Simulation summary

Formula; System; Method; Remark; Result
the aqueous oxidation of the Ga-P bond of Ga(OH)2(H2O)-PH2 (a cluster model of GaP) by H2O2 with H3O⁺; 3 further explicit waters, etchant at 1 mol/L, its parts already together, multistep oxidation; LC-ωPBE-D3(BJ)/SMD//B3LYP-D4; "this method missed its lab check; the change with temperature is unreliable; the metal has fewer neighbors than in many solids, so may react far more easily than its film; the metal may hold too few waters; ωB97M-V's barriers on metals are below measured ones"; log10(k_Eyring/s⁻¹) per bond at 80 °C with 1 mol/L pre-associated etchant -4.4
gas-phase dissociative ionization e⁻ + In(NH2)(NHtBu)2 → In(NHtBu)2 + NH2⁺ + 2 e⁻; -; r²SCAN-D4//ωB97X-D3(BJ); not checked against measurements; minimum energy thermochemically required for the reaction at 0 K 13.79 eV